{"compound": "orthorhombic silver(I) selenide (Ag₂Se)", "space_group": "Cmcm", "system": "(010) slab, 11.6 Å thick layer", "method": "DFT (PBE)", "remark": "doubtful: it includes the strain energy of another functional's geometry", "surface energy [J/m2]": 0.11}
{"compound": "calcium magnesium silicide (CaMgSi)", "system": "thin film exposing the (010) face, approx. thickness 9 Å, Pb instead of the outermost Mg", "method": "WC", "calculated band gap [eV]": 0.00}
{"compound": "monoclinic TaNbO₅", "space_group": "Pm", "system": "Mo_{Nb} defect, site fraction 1/4", "method": "DFT (PBE)", "lattice constant a [Å]": 3.877, "lattice constant b [Å]": 3.875, "lattice constant c [Å]": 6.826, "mean distance from the doped site to its 6 nearest neighbours [Å]": 1.972, "change in volume per atom [%]": -0.388}
{"compound": "3C-SiC", "space_group": "F-43m", "system": "Sb substituting for Si, 1 in 27", "method": "DFT (PBE)", "remark": "doubtful: it includes the strain energy of another functional's geometry", "substitution energy [eV]": 3.91}
{"compound": "Cs2HfF6", "space_group": "P-3", "system": "neutral Cs vacancy, 27-atom cell, from the pure elements", "method": "SevenNet-l3i5+D3(BJ) (machine-learned potential)", "formation energy [eV]": 5.21}
{"compound": "monoclinic BiSb₅Te₉", "space_group": "Cm", "system": "two-dimensional crystal, 1-layer-thick film", "method": "r2SCAN+D3(BJ)", "ionization energy [eV]": 5.14}
{"compound": "hexagonal nickel monosulfide", "system": "Au_{Ni} defect, doped with 5.56% gold", "method": "DFT (PBE)", "density of states within about 0.4 eV of the Fermi level [states/eV per atom]": 0.707}
{"compound": "rhombohedral GeSi₂N₄", "space_group": "R3m", "system": "v_{Ge}⁰ defect (4-fold site), 28 atoms per supercell", "method": "DFT (LDA)", "mean outward shift of the defect site's first shell of neighbours [Å]": 0.134, "largest shift of a host atom [Å]": 0.152}